Calculated properties

BaSiO$_{3}$ in Pnma, orthorhombic | DFT (r2SCAN) | net magnetization 0.00 μB/atom
BaLaRh$_{4}$ in F$\bar{4}$3m, cubic | DFT (r2SCAN) | net magnetization 0.00 μB/atom
CuHf$_{4}$N$_{3}$ in R$\bar{3}$m, rhombohedral | r²SCAN+rVV10 | net magnetization 0.00 μB/atom
Zr$_{6}$FeSn$_{2}$ in P$\bar{6}$2m, hexagonal | DFT (r2SCAN) | net magnetization 0.00 μB/atom
spinel Ag$_{2}$MoO$_{4}$ | r²SCAN+rVV10 | net magnetization 0.00 μB/atom
Pr$_{2}$NiZrO$_{6}$ in P2$_{1}$/c, monoclinic | r²SCAN+U (remark: 4f moments left out) | net magnetization 0.00 μB/atom
ScTaOs$_{2}$ in Fm$\bar{3}$m, cubic | DFT (r2SCAN) | net magnetization 0.00 μB/atom
CaCuSn in F-43m | DFT (r2SCAN) | net magnetization 0.00 μB/atom
ScIn(BO$_{3}$)$_{2}$ in R$\bar{3}$, rhombohedral | hybrid DFT (HSE06) | net magnetization 0.00 μB/atom
CaC2-type LaC$_{2}$ | DFT (r2SCAN) | net magnetization 0.00 μB/atom
Y$_{2}$Ni in Pnma, orthorhombic | DFT (r2SCAN) | net magnetization 0.00 μB/atom
epsilon-Ti$_{2}$N | r²SCAN+rVV10 | net magnetization 0.00 μB/atom
NaBa$_{2}$ReO$_{6}$ in Fm$\bar{3}$m, cubic | DFT (r2SCAN) | net magnetization 0.00 μB/atom
Ca$_{2}$ZnAsN in Fmmm, orthorhombic | hybrid DFT (HSE06) | net magnetization 0.00 μB/atom
CdGeO$_{3}$ ilmenite | hybrid DFT (HSE06) | net magnetization 0.00 μB/atom
Li$_{4}$CaP$_{2}$ in R$\bar{3}$m, rhombohedral | DFT (r2SCAN) | net magnetization 0.00 μB/atom